DFT results

Crystal; Symmetry; System; Functional; Result; measured
CdZn₅O₆; P3m1, #156; Fe_Zn defect (site 1 of 5), on 1 of 15 sublattice sites; DFT-PBE; "a-axis length 3.320 Å; cell length c 16.35 Å; average of the 4 shortest interatomic distances from the doping site 1.946 Å; relative change in volume per atom 0.022 %"; -
ordered W₀.₂₅Mo₀.₇₅S₂; Cm, #8; -; PBE+D3(BJ); "a-axis length 10.93 Å; lattice parameter b 6.308 Å; cell length c 6.266 Å; interaxial angle β in the conventional cell 106.9 deg"; -
trigonal Ge₂Sb₂Te₅; -; Hf_Sb defect, on 1 of 8 sublattice sites; rVV10; "a-axis length 4.360 Å; cell length c 17.23 Å; average of the 6 shortest interatomic distances from the doping site 2.950 Å; relative change in volume per atom -0.135 %"; -
Mg₂CdZnO₄; Amm2, #38; Bi_Cd defect, on 1 of 4 sublattice sites; DFT-r2SCAN; "a-axis length 3.332 Å; lattice parameter b 7.875 Å; cell length c 8.290 Å; average of the 4 shortest interatomic distances from the doping site 2.235 Å; relative change in volume per atom 1.089 %"; -
Ni3Sn; P63/mmc; -; DFT-PBEsol; "a-axis length 5.231 Å; cell length c 4.193 Å; density ρ 9.852 g/cc; mean nearest-neighbour distance 2.532 Å; shortest interatomic distance 2.504 Å"; a = 5.286, c = 4.242 Å (Mg3Cd type (D0_19), low-temperature form)
Si₃Ge₂Sn; Cm, #8; -; DFT-PBEsol; "a-axis length 13.34 Å; lattice parameter b 4.008 Å; cell length c 5.701 Å; density ρ 4.196 g/cc; mean nearest-neighbour distance 2.413 Å; average bond length from Ge to its 4 closest atoms 2.467 Å"; -
PrScAgZn; P4mm, #99; -; DFT-PBEsol; "a-axis length 3.329 Å; cell length c 7.498 Å; density ρ 7.178 g/cc; mean nearest-neighbour distance 2.914 Å; shortest interatomic distance 2.827 Å"; -
Ti2Ni2AlSb; R3m; -; DFT-PBEsol; "a-axis length 4.067 Å; cell length c 20.05 Å"; -